First-principles data

r²SCAN gives Ir₄CuAl₃ in Fmmm an average volume per atom of 13 A^3/atom.